AlSi2TaO8 (I-4m2), neutral Al-on-Si antisite (site 2 of 2), 24-atom cell / LDA / mean radial displacement of the defect's first coordination shell (positive outward): 0.089 Å / maximum change in position of a host atom: 0.096 Å